{"formula": "monoclinic ZrO2", "sg": "P21/c, #14", "case": "substitutional S impurity at the O site, 4e site, 3 Zr + 1 O neighbors, mean distance 2.21 Å", "xc": "DD-RSH-CAM", "displacement of the S atom from the lattice site (charge +4) [Å]": 1.97}